First-principles data

## AgBi2S3Br in P21/m, no. 11
rSCAN results
electron effective mass: 0.30 m_e

## Cd2Al3GaS8 in C2, no. 5
PBEsol results
electron effective mass: 0.25 m_e

## SnGeBi2Sb2S8 in R3m, no. 160
rVV10 results
electron effective mass: 0.26 m_e

## Bi2Te2S in R-3m, no. 166, nanosheet, 1-layer-thick film
PBEsol+D3(BJ) results
electron effective mass: 0.09 m_e

## K4Sn5Si7P12 in Pm, no. 6
PBEsol results
electron effective mass: 0.44 m_e

## Zn6Te2SSe3 in C2
PBEsol results
electron effective mass: 0.10 m_e

## In3GaSe4 in Pm
r²SCAN+D3(BJ) results
electron effective mass: 0.11 m_e

## SO6I2 in C2/c, sheet, 1 layer
PBE+D3(BJ) results
electron effective mass: 0.39 m_e

## orthorhombic GeS in Pnma, sheet, 4 layers
rev-vdW-DF2 results
electron effective mass: 1.78 m_e

## Al2PAs in R3m, no. 160
RPBE results
electron effective mass: 0.33 m_e

## Ag4AlIn3Te8 in C2
RPBE results
electron effective mass: 0.06 m_e

## Mg2ZnCd5O8 in Pm
WC results
remark: doubtful: the gap is so narrow that the bands may be inverted
electron effective mass: 0.09 m_e

## CdZnSn2O6 in R3, no. 146
PBE results
electron effective mass: 0.17 m_e

## TiSn2S6 in C2/m, sheet, 2 layers
LDA results
electron effective mass: 0.59 m_e

## SrMgO4 in P21/c
PBEsol results
electron effective mass: 1.18 m_e

## HfPt2S6 in P-31m, sheet, 2 layers
PBE+D3(BJ) results
electron effective mass: 1.00 m_e

## In4AlP2As3 in C2, no. 5
PBE results
electron effective mass: 0.05 m_e

## Mg2Zn3O5 in Cm, no. 8
PBE+D3(BJ) results
remark: doubtful: the cell isn't fully relaxed
electron effective mass: 0.23 m_e

## Al5GaAs4Sb2 in P1, no. 1
AM05 results
electron effective mass: 0.10 m_e

## HgZnSnSe2S2 in C2
GLLB-SC results
electron effective mass: 0.17 m_e

## BaCa3F4Cl4 in I4mm, no. 107
WC results
electron effective mass: 0.68 m_e

## Al3AsSb2 in Imm2, no. 44
LDA results
electron effective mass: 0.35 m_e

## LaY5Ta2O14 in C2/m, no. 12
r2SCAN results
remark: doubtful
electron effective mass: 1.79 m_e

## In2SiGeO7 in Cm, no. 8
mBJ results
electron effective mass: 0.39 m_e